DFT results

formula, space group, system, theory, wavenumber of the lowest-lying optical phonon at the Brillouin zone centre (negative if imaginary) [1/cm]
molybdenum diphosphide, Cmc21, "(100) biaxial strain, ε∥ = +2%, ε⊥ = 0", PET-MAD-S 1.6 (machine-learned potential), 188.5